According to r2SCAN, double perovskite La2MgO6Sn has a shear modulus of 78 GPa and a Young's modulus of 198 GPa.
At the r2SCAN level, Co7In14Zr9 in Fm-3m, #225 shows a shear modulus of 56 GPa and a Young's modulus of 142 GPa.
At the r2SCAN level, In3MgSr4 in Im-3m, #229 shows a shear modulus of 22 GPa and a Young's modulus of 52 GPa.
At the r2SCAN level, CuF6Li3 in R-3, #148 shows a shear modulus of 27 GPa and a Young's modulus of 71 GPa.
At the r2SCAN+rVV10 level, CdO11P4 in P-1, #2 shows a shear modulus of 23 GPa and a Young's modulus of 56 GPa.
According to r2SCAN+U, BaF6Ni2 in P-31m, #162 has a shear modulus of 24 GPa and a Young's modulus of 64 GPa.
At the r2SCAN level, β-USi2 in P6/mmm shows a shear modulus of 63 GPa and a Young's modulus of 156 GPa.
At the r2SCAN level, AsGaNi6 in Fm-3m, #225 shows a shear modulus of 88 GPa and a Young's modulus of 231 GPa.